Task: estimate the r2SCAN meta-GGA result for YPd₂Cu (I4/mmm).
Answer: average Bader charge of Y 1.71 e, average Bader charge of Pd -0.76 e and average Bader charge of Cu -0.19 e

Q: What does r2SCAN meta-GGA give for Ti₂W₃Si₄ (P2₁/c)?
A: The average Bader charge of Ti is 1.36 e, the average Bader charge of W is 0.07 e and the average Bader charge of Si is -0.74 e.

Task: estimate the r2SCAN meta-GGA result for Sr₂Ir₃O₉ (I23).
Answer: average Bader charge of Sr 1.68 e, average Bader charge of Ir 1.91 e and average Bader charge of O -1.01 e

Task: estimate the r2SCAN meta-GGA result for SrLaAgSi3 (Fmmm).
Answer: average Bader charge of Sr 1.38 e, average Bader charge of La 1.47 e, average Bader charge of Ag -0.73 e and average Bader charge of Si -0.70 e

Task: estimate the r2SCAN+rVV10 result for C₂₆H₃₀Cl₂F₂N₄O₂Pd (P-1).
Answer: average Bader charge of N -1.26 e, average Bader charge of H 0.08 e, average Bader charge of Pd 0.71 e, average Bader charge of C 0.27 e, average Bader charge of O -1.21 e and average Bader charge of Cl -0.56 e

Task: estimate the r2SCAN meta-GGA result for avogadrite (KBF4) (Pnma).
Answer: average Bader charge of K 0.93 e, average Bader charge of B 2.52 e and average Bader charge of F -0.86 e

Q: What does r2SCAN meta-GGA give for AcPO₄ (P2₁/c)?
A: The average Bader charge of Ac is 2.43 e, the average Bader charge of P is 3.87 e and the average Bader charge of O is -1.58 e.

Q: What does r2SCAN+rVV10 give for Tl₂SeS₂ (Cmc2₁)?
A: The average Bader charge of Tl is 0.60 e, the average Bader charge of Se is 0.13 e and the average Bader charge of S is -0.67 e.

Task: estimate the r2SCAN meta-GGA result for PdAg2Bi (F-43m).
Answer: average Bader charge of Pd -0.36 e, average Bader charge of Ag 0.01 e and average Bader charge of Bi 0.33 e

Q: What does r2SCAN meta-GGA give for Sc₄AsTe₃ (Cmmm)?
A: The average Bader charge of Sc is 1.56 e, the average Bader charge of As is -2.02 e and the average Bader charge of Te is -1.41 e.

Task: estimate the r2SCAN+rVV10 result for C₆H₅O₃PSn (Cc).
Answer: average Bader charge of Sn 1.49 e, average Bader charge of H 0.06 e, average Bader charge of C -0.15 e, average Bader charge of P 3.69 e and average Bader charge of O -1.52 e

Q: What does r2SCAN+U give for CoHPO₄·H₂O (R-3)?
A: The average Bader charge of Co is 1.49 e, the average Bader charge of H is 0.65 e, the average Bader charge of P is 3.87 e and the average Bader charge of O is -1.46 e.

Q: What does r2SCAN meta-GGA give for La8In3Sn (Pmmn)?
A: The average Bader charge of La is 0.90 e, the average Bader charge of In is -1.77 e and the average Bader charge of Sn is -1.91 e.

Q: What does r2SCAN meta-GGA give for Y₆As₃P₂S (C2/m)?
A: The average Bader charge of Y is 1.83 e, the average Bader charge of As is -1.86 e, the average Bader charge of P is -1.94 e and the average Bader charge of S is -1.54 e.

Task: estimate the r2SCAN meta-GGA result for YMg₄Pt (Pmma).
Answer: average Bader charge of Y 1.35 e, average Bader charge of Mg 0.84 e and average Bader charge of Pt -4.52 e

Task: estimate the r2SCAN+rVV10 result for C₁₈H₁₄N₄ (P-1).
Answer: average Bader charge of C 0.23 e, average Bader charge of H 0.07 e and average Bader charge of N -1.29 e